First-principles data

r2SCAN predicts that silicon on the vanadium site in VSi2 (P6222) has an Ω_rel (supercell size: 162 sites) of 3.5 Å³ and a net atomic charge of antisite Si from Bader analysis of -0.05 e.
RPBE on r²SCAN geometries predicts that the recoil ejection of F from the surface of initially bare α-quartz SiO2(0001), closed by siloxane bridges, then modified (added HF: 0.7 per nm²) (kick along the outward normal to the F atom, which has 1 F-Si bond to the surface and is outermost, 1.44 nm² cell at 0 K) (remark: not checked against measurements) has a rigid dissociation energy for loss of neutral F (no atoms relaxed) of 6.74 eV.
rev-vdW-DF2 predicts that WF6 adsorbed on the clean Ta(110) surface (coverage 0.81 per nm², intact) (remark: the same calculation in r2SCAN+rVV10 missed its lab check; at best metastable, as a reacted form is lower in r2SCAN+rVV10) has an E_slab+ads − E_slab − E_ads,free of -1.40 eV.
RPBE-D3(0) on r²SCAN+rVV10 geometries gives an isolated N2 molecule on unsupported graphene with a V10 pore (two fused hexagons removed) terminated by 8 H atoms, one per edge atom (remark: r2SCAN+rVV10 missed its lab check on the few such cases measured; partly strain, at r2SCAN+rVV10's lattice constant; only a gas that has settled in a well meets a barrier) a saddle-point energy for passage through the sheet, referenced to the gas phase of -0.012 eV.
r²SCAN+rVV10 gives the etch step *CuF + *F → CuF2(g) (the Cu is an adatom, and takes F from the terrace) on Cu(111) with 1.1 F/nm² on the terrace (0.88 nm² cell) a ΔE_ZPE for the activation barrier of -0.02 eV.
r²SCAN+rVV10 predicts that a single Nb adatom on Nb(110) (remark: functionals disagree on its spin) has a shortest adatom–Nb bond length at the global-minimum site of 2.52 Å, an adatom height at the lowest-energy site, relative to the outermost atom of the clean surface of 1.79 Å, a Bader charge q in the most favorable site of -0.10 e and a magnitude of the Hirshfeld atomic spin population N↑ − N↓ of the adatom at the minimum-energy site of 1.05 μB.
r2SCAN predicts that an O atom (bonded to 3 Ga at 1.91 to 1.96 Å) in amorphous Ga2O3 (defect-free, quenched sample 4) (remark: such values missed their lab check; a learned potential made the glass) has a C_Q (e²qQ/h) of ¹⁷O of 4.90 MHz and a quadrupolar asymmetry parameter ηQ of 0.42.
r²SCAN-D4//ωB97X-D3(BJ) gives the gas-phase dissociative electron attachment e⁻ + Ir(CO)(NO) → Ir(NO)⁻ + CO (remark: not checked against measurements) a thermodynamic threshold (T = 0 K) of 1.37 eV.
HSE06 on r²SCAN geometries gives an O atom (bonded to 1 In, 1 Ga and 2 Zn; 3.95 Å from the defect) at an O vacancy holding two H (charge +2; as one H on metal and a hydroxyl; the missing O was bonded to 2 In and 1 Zn; nearest metals In at 2.0 Å, In at 2.1 Å, Zn at 2.3 Å, In at 3.2 Å and Zn at 3.3 Å) in In-Ga-Zn oxide (amorphous, 5:1:3 metal atomic ratio) (remark: such values missed their lab check; a learned potential made the glass) a C_Q (e²qQ/h) of ¹⁷O of -2.79 MHz.
r²SCAN+rVV10 gives the reaction SiH2Cl* → SiH2* + Cl* (decomposition of an adsorbed fragment; the group's Cl moves to a surface Ge atom that is three or more bonds from its site, and its Si atom bonds to a surface Ge atom that is two bonds from its site) at the two atoms of one dimer (Ge-SiH2Cl and Ge-Cl) on otherwise adsorbate-free Ge(001)-(2×1) (2.56 nm² cell) (remark: other bonds change too) a zero-point vibrational energy correction to the barrier height of -0.03 eV.
HSE06 on r²SCAN geometries gives an In atom (neighbours O at 2.06, 2.14, 2.24, 2.27, 2.34 and 2.46 Å; nearest metal Ga at 2.97 Å; 6.35 Å from the defect) at an O vacancy holding one H (charge 0; as H on metal; the missing O was bonded to 2 Ga and 1 Zn; nearest metals Ga at 1.7 Å, Zn at 2.0 Å, Ga at 2.8 Å, Ga at 3.3 Å and Ga at 3.3 Å) in In-Ga-Zn oxide (amorphous, 1:3:2 metal atomic ratio) (remark: not checked against measurements; a learned potential made the glass; it may ionize in a larger cell; this method's Ga and In couplings were 30 to 70% too small in two measured radicals; the isotropic part lacks core polarization; this form is never the stable one in HSE06) an isotropic hyperfine constant A_iso of ¹¹⁵In of 52.6 MHz, a ¹¹⁵In hyperfine coupling tensor principal component (smallest in magnitude) of 51.9 MHz, a principal ¹¹⁵In hyperfine coupling constant of intermediate magnitude of 51.9 MHz and a principal ¹¹⁵In hyperfine coupling constant of greatest magnitude of 54.1 MHz.
r2SCAN predicts that B substituting for Si at the coincidence interface of tetragonal MoSi2(110) with Si-terminated 3C-SiC(111) (substituting on the most compressed Si site, one solute atom per 0.71 nm², matched at 4:9 surface cells, rotated by 0.1°, SiC strained by -2% and -2.3%) (remark: not checked against measurements; an idealized interface, with no sites tried inside the SiC) has a solute binding energy relative to a substitutional site in bulk MoSi2, negative if bound of 0.10 eV.
transition-state theory on RPBE//r²SCAN+rVV10 predicts that the reaction SiH2CH3* → SiH(CH3)* + H* (decomposition of an adsorbed fragment; the group's H moves to a surface Si atom that is three or more bonds from its site, and its Si atom bonds to a surface Ge atom that is two bonds from its site) at the two atoms of one dimer (Si-SiH2CH3 and Si-H) on otherwise clean Si0.5Ge0.5(001)-2×1, strained to the lattice of Si (−2.0%) (2.36 nm² cell) (remark: r2SCAN+rVV10 missed its lab check on barriers; a spin crossing wasn't calculated; a state with two lone dangling bonds may have a lower, spin-polarized form; a structure isn't fully relaxed; one random arrangement of the alloy) has a log10[k(400 °C)/s⁻¹], starting from the first state of the path of 4.0, a log10[k(600 °C)/s⁻¹], starting from the first state of the path of 6.0, a log10[k(800 °C)/s⁻¹], starting from the first state of the path of 7.3 and a log10[k(1000 °C)/s⁻¹], starting from the first state of the path of 8.2.
r²SCAN-D4//ωB97X-D3(BJ) gives the gas-phase dissociation Et2S2 → CH3CH2SS + C2H5 (parent molecule: diethyl disulfide) (remark: not checked against measurements) a bond dissociation energy D_0 of 2.14 eV.
PBE0-D3(BJ)//ωB97X-D3(BJ) predicts that the vapor-phase abstraction reaction of ReF6 with hydrogen atoms producing ReF5 and HF (remark: the same calculation in ωB97M-V missed its lab check on activation energies; strong spin-orbit coupling is left out) has a ΔH‡(298 K) relative to separated reactants on the triplet surface of 11.2 kJ mol⁻¹.
r2SCAN gives the C54 TiSi2(001) / 7.7 C atoms per nm² / bcc Mo(110) junction (listed from the bottom up, matched at 4:11 surface cells, strained by up to 2%, each crystal's close-packed rows turned from the last one's by 13°, with a the shortest axis and c the longest) (remark: this method missed its lab check; an idealized interface; the parted faces rebuild; a lower structure may exist) a W_sep,min of 2.97 J/m².
HSE06-D3(BJ)//r²SCAN+rVV10 with a ωB97M-V cluster correction gives the etch step (*N)2(*NH)Si(SH) + HF(g) + H2O(g) → (*N)2(*NH)SiF + H2O(g) + H2S(g) (HF replacing SH, with H2O as the proton's relay) on NH2/NH-terminated β-Si3N4(0001) (6.0 NH2/nm², 6.0 NH/nm²) (1.50 nm² cell) (remark: not checked against measurements) an overall reaction energy (isolated reactants to isolated products) of -0.84 eV, a reaction energy ΔEr (free reactants to adsorbed products, desorption excluded) of -1.49 eV and a desorption energy E_des of both gas-phase products of 0.65 eV.
transition-state theory on r²SCAN+rVV10 predicts that one HCl molecule in hydrogenated amorphous SiCN with 21 atomic percent hydrogen (simulated as Si46N32C26H28) (at one cell's bottleneck, in a ring of 11 Si, 5 C and 6 N atoms, centred 1.77 Å from the nearest atom of the undisturbed glass, closest contact H to H 1.42 Å) (remark: not checked against measurements; the glass is a bond-switching model; may hold only below about 10^2 Pa; for the intact gas, which may also react with the glass; uncertain by an order of magnitude or more; a real film may be far more permeable) has a base-10 logarithm of the gas permeability of that cell in mol/(m·s·Pa) at 25 °C in the dilute limit of -30.0.
rev-vdW-DF2 predicts that the surface reaction CH3CCHC(CH2)O_ads → CH3CCHCCH2_ads + O_ads on CoAl(110), Al/Co termination (remark: this method missed its lab check) has a transition-state energy relative to the adsorbed reactant of 0.54 eV.
optB86b-vdW gives parallel-stacked bilayer GaS switched from AbbA BccB to AbbA CaaC by interlayer sliding (sites lettered from the bottom, anions in capitals) (remark: not checked against measurements) a lattice constant (fixed at the monolayer value) of 3.592 Å, a change in electrostatic potential difference across the slab (vacuum above minus vacuum below) of 32.4 mV, a switchable 2D sheet polarization (half the size of the change in dipole per area normal to the plane) of 0.143 pC/m, a 2D elastic stiffness c11 (single layer) of 86.4 N/m and a 2D elastic stiffness c12 (single layer) of 20.1 N/m.
rev-vdW-DF2//PBE0-D3(BJ) gives the gas-phase reaction Sc(MeCp)3 → ScH(MeCp)2 + cyclo[C(CH2)CHCHCHCH] (remark: not checked against measurements) a reaction enthalpy at 298 K of 213.9 kJ mol⁻¹.
optB88-vdW//rev-vdW-DF2 predicts that the surface reaction BF(ads) → B(ads) + F(ads) on Rh(211) (remark: the same calculation in rev-vdW-DF2 missed its lab check) has a transition-state energy relative to the adsorbed reactant of 1.63 eV.
rev-vdW-DF2 with spin-orbit coupling gives monolayer SnSe2 on a polar monolayer of α-In2Se3-type In2S3 (1×1 on 1×1 cells, the polar layer strained to fit, as the polar layer's dipole switches from away from SnSe2 to toward it) (remark: not checked against measurements) a change in the average electrostatic potential at the SnSe2 atoms relative to that at the polar-layer atoms of 1.317 V.
optB88-vdW//r²SCAN+rVV10 gives the reaction CoCp(CO)2 → Co(C5H5)(CO)* + CO (CoCp(CO)2 = dicarbonyl(cyclopentadienyl)cobalt) on amorphous Al2O3 with 7.2 OH per nm² (1.11 nm² cell) (remark: not checked against measurements; one patch of a glass that a learned potential made; the slab has a lower form) a ΔE_rxn (separated reactants → adsorbed products) of 0.34 eV, an overall reaction energy, separated reactants to separated products of 0.63 eV and a ΔE_des (gaseous product) of 0.28 eV.